First-principles data

Q: What does r2SCAN give for Na$_2$HOCl (P2$_1$/m)?
A: The effective mass of electrons is 0.44 mₑ.

Q: What does rev-vdW-DF2 give for Si2AsN3 (P21) (remark: doubtful)?
A: The effective mass of electrons is 0.74 mₑ.

Q: What does r2SCAN give for Sc$_2$InY$_2$N$_5$ (scandium indium yttrium nitride) (C2/m)?
A: The effective mass of electrons is 0.37 mₑ.

Q: What does PBEsol give for ordered Mg$_{0.4}$Hg$_{0.2}$Zn$_{0.4}$Se (R3m)?
A: The effective mass of electrons is 0.08 mₑ.

Task: estimate the mTASK result for strontium scandate (C2/m).
Answer: effective mass of electrons 1.94 mₑ

Task: estimate the TM result for SrSn$_2$Te$_3$ (strontium tin telluride) (P$\bar{3}$m1).
Answer: effective mass of electrons 0.18 mₑ

Q: What does PBEsol give for MgPtO$_3$ (magnesium platinum oxide) (Cmcm) (remark: doubtful)?
A: The effective mass of electrons is 1.18 mₑ.

Q: What does TASK give for ordered Cs$_{0.5}$K$_{0.5}$PO$_2$ (C2)?
A: The effective mass of electrons is 1.40 mₑ.

Q: What does r2SCAN give for MgBeSe$_2$ (magnesium beryllium selenide) (I$\bar{4}$2d)?
A: The effective mass of electrons is 0.38 mₑ.

Task: estimate the r2SCAN+D3(BJ)-ATM result for SrZnSO$_5$ (C2/c).
Answer: effective mass of electrons 0.38 mₑ

Q: What does PBEsol give for ordered In$_{0.2}$Ga$_{0.4}$Al$_{0.4}$Sb (Cm)?
A: The effective mass of electrons is 0.03 mₑ.

Task: estimate the HSE06 result for Al2CO (I-42d).
Answer: effective mass of electrons 0.36 mₑ

Q: What does HSE06 give for CuZnScSe$_3$ (copper zinc scandium selenide) (Cm)?
A: The effective mass of electrons is 0.33 mₑ.

Task: estimate the PBEsol result for CaP$_4$ (calcium phosphide) (P2$_1$/c) (remark: doubtful: the gap is so narrow that the bands may be inverted).
Answer: effective mass of electrons 0.72 mₑ

Q: What does r2SCAN give for MgAs$_2$ (magnesium arsenide) (I4$_1$22)?
A: The effective mass of electrons is 0.16 mₑ.

Q: What does MS2 give for CsBeBrCl2 (Cc)?
A: The effective mass of electrons is 0.43 mₑ.

Task: estimate the PBEsol result for CsNaHgO2 (I4mm).
Answer: effective mass of electrons 0.74 mₑ

Q: What does vdW-DF3-opt1 give for Ba$_3$As$_2$P (P$\bar{6}$2m)?
A: The effective mass of electrons is 0.26 mₑ.

Task: estimate the BEEF-vdW result for Cd$_2$HfSnO$_6$ (cadmium hafnium tin oxide) (R3).
Answer: effective mass of electrons 0.26 mₑ

Q: What does r2SCAN give for Na2SCl4IBr (I4) (remark: doubtful)?
A: The effective mass of electrons is 0.37 mₑ.

Q: What does PBEsol give for Rb$_5$NaH$_6$ (rubidium sodium hydride) (P$\bar{6}$2m)?
A: The effective mass of electrons is 0.47 mₑ.

Q: What does TASK give for RbCsPdC$_2$ (rubidium cesium palladium carbide) (P3m1)?
A: The effective mass of electrons is 0.53 mₑ.

Task: estimate the LDA result for CsAgSn$_2$O$_3$ (cesium silver tin oxide) (C2).
Answer: effective mass of electrons 0.63 mₑ

Q: What does LDA give for Na$_5$CuSb$_2$ (sodium copper antimonide) (R$\bar{3}$m) (remark: doubtful)?
A: The effective mass of electrons is 0.39 mₑ.